First-principles data

r2SCAN ΔSCF on r2SCAN+rVV10 geometries run on Si(100)-(2×1):H,NH₂ with one of each on every dimer and all NH₂ along the same edge of the row, Zr atom (bonded to 4 Cl, and to 2 N of the surface) of intact adsorbed ZrCl4, coverage 0.85 per nm² (remark: not checked against measurements; less sure for a transition metal in a compound) finished: initial-state contribution to the zirconium 3d5/2 chemical shift from zirconium with 4 bonded chlorine neighbours in ZrCl₄ vapour = -1.48 eV